Calculated properties

According to binary-encounter-Bethe (BEB) theory on G0W0 levels//ωB97X-D3(BJ), gaseous LiF (name: lithium fluoride) (remark: not checked against measurements) has an E(σ_max) for electron-impact ionization of 91 eV. According to binary-encounter-Bethe (BEB) theory on G0W0 levels//ωB97X-D3(BJ), gaseous InMe(OSiMe3) (name: methyl(trimethylsiloxo)indium) (remark: not checked against measurements) has an E(σ_max) for electron-impact ionization of 72 eV. At the binary-encounter-Bethe (BEB) theory on G0W0 levels//ωB97X-D3(BJ) level, gaseous InCl2(OSiH3) (name: dichloro(siloxo)indium) (remark: not checked against measurements) shows an E(σ_max) for electron-impact ionization of 74 eV. According to binary-encounter-Bethe (BEB) theory on G0W0 levels//ωB97X-D3(BJ), gaseous GaMe2(nBu) (name: butyldimethylgallium) (remark: not checked against measurements) has an E(σ_max) for electron-impact ionization of 72 eV. According to binary-encounter-Bethe (BEB) theory on G0W0 levels//ωB97X-D3(BJ), gaseous BClBr (name: bromochloroboron) (remark: not checked against measurements) has an E(σ_max) for electron-impact ionization of 64 eV. According to binary-encounter-Bethe (BEB) theory on G0W0 levels//ωB97X-D3(BJ), gaseous AlH2(OH) (name: dihydrido(hydroxo)aluminium) (remark: not checked against measurements) has an E(σ_max) for electron-impact ionization of 72 eV. At the binary-encounter-Bethe (BEB) theory on G0W0 levels//ωB97X-D3(BJ) level, gaseous Sb(OMe)2 (name: dimethoxoantimony) (remark: not checked against measurements) shows an E(σ_max) for electron-impact ionization of 74 eV. According to binary-encounter-Bethe (BEB) theory on G0W0 levels//ωB97X-D3(BJ), gaseous Sn(SMe)4 (name: tetrakis(methanethiolato)tin) (remark: not checked against measurements) has an E(σ_max) for electron-impact ionization of 62 eV. According to binary-encounter-Bethe (BEB) theory on G0W0 levels//ωB97X-D3(BJ), gaseous AlMe2(CH2SiMe3) (name: dimethyl(trimethylsilylmethyl)aluminium) (remark: not checked against measurements) has an E(σ_max) for electron-impact ionization of 67 eV. At the binary-encounter-Bethe (BEB) theory on G0W0 levels//ωB97X-D3(BJ) level, gaseous GeF(OH)2 (name: fluorodihydroxogermanium) (remark: not checked against measurements) shows an E(σ_max) for electron-impact ionization of 92 eV. According to binary-encounter-Bethe (BEB) theory on G0W0 levels//ωB97X-D3(BJ), gaseous InH(OMe) (name: hydrido(methoxo)indium) (remark: not checked against measurements) has an E(σ_max) for electron-impact ionization of 78 eV. According to binary-encounter-Bethe (BEB) theory on G0W0 levels//ωB97X-D3(BJ), gaseous HNSi (name: iminosilylene) (remark: not checked against measurements) has an E(σ_max) for electron-impact ionization of 64 eV. According to binary-encounter-Bethe (BEB) theory on G0W0 levels//ωB97X-D3(BJ), gaseous GeCl2(OH2) (name: aquadichlorogermanium) (remark: not checked against measurements) has an E(σ_max) for electron-impact ionization of 67 eV.